DFT results

[the study of a defect (r2SCAN+rVV10, against HSE06's band edges)] CaY2Te4 (P2/m), interstitial H atom: energy of formation of the defect with the Fermi energy at the gap centre, in the growth limit that favours it = 1.51 eV
[RPA, on RPBE's structures] TiAuGa2(111) (P4/mmm): RPA adsorption energy of CO = -1.07 eV
[r2SCAN+rVV10] Sc5Se2 (C2/c): bulk elastic modulus = 71 GPa
[hybrid DFT (HSE06)] cubic distrontium silicide (Fm-3m): calculated bandgap = 0.75 eV
[DFT (r2SCAN)] Pd3AgBe2(001) (P4/mmm): surface energy γ = 1.32 J/m2
[DFT (r2SCAN)] Ti2InN (P6_3/mmc), dilute Co impurity: enthalpy of dissolution per Co atom = 0.22 eV, solution energy of Co referenced to its chemical potential at saturation = 0.62 eV, Co-induced volume change per dopant atom = -5.8 Å³
[DFT (r2SCAN)] KCuZrSe3 (Cmcm): net magnetization = 0.00 μB/atom
[DFT (r2SCAN)] KY18Cu5Si6S42(10-11) (R3): surface energy γ = 0.57 J/m2
[a search for surface states (r2SCAN)] tetragonal lead(II) titanate (P4mm) (remark: may differ on a face or cut of like energy): calculated extent of unoccupied surface states into the band gap = 0.00 eV, calculated band gap narrowing due to occupied surface states = 0.00 eV, calculated part of the energy gap E_g taken up by surface states = 0.00 eV
[hybrid DFT (HSE06)] AgCuZnSnTe4 (I-4): calculated bandgap = 0.41 eV
[DFT (r2SCAN)] Nb6InBi (Pm-3), (201) surface: surface energy γ = 1.86 J/m2
[DFT (r2SCAN)] SrIn2Sn2 (P-3m1): cell volume per atom = 31.7 Å³ per atom